Simulation summary

We ran r2SCAN meta-GGA on O at the [1$\bar{2}$10](20$\bar{2}$1) STGB in hcp Ru (tilt axis [1$\bar{2}$10], boundary plane (20$\bar{2}$1)) (solute concentration at the boundary of 1 atom/0.72 nm²) (remark: not checked against measurements; the host has moments that may be an artifact) and found that its free-surface segregation energy from an interstitial site in bulk Ru (negative if bound), solute left where the cleavage finds it is -4.11 eV.

When B at the coincidence-site interface formed by Ru(0001) and WC-structure TaN(0001) with N termination (one solute atom per 1.01 nm², with TaN strained 2.2% and 2.2% to fit a 16:13 surface-cell match at 13.9° rotation) is calculated with r2SCAN meta-GGA (remark: not checked against measurements; an idealized interface, with no sites tried inside the TaN; the fracture surfaces are metastable), the surface segregation energy of an interstitial solute from bulk Ru onto the TaN fracture surface (< 0 when bound) is -2.37 eV.

We ran r2SCAN meta-GGA on N-segregated Ru(0001)/TiN(001) coincidence interface (one solute atom per 1.01 nm², with TiN strained 3.1% and -0.2% to fit a 16:11 surface-cell match at 4.3° rotation) (remark: not checked against measurements; an idealized interface, with no sites tried inside the TiN) and found that its fracture-surface segregation energy of an interstitial solute relative to bulk Ru, solute on the Ru side (negative if bound) is -3.19 eV.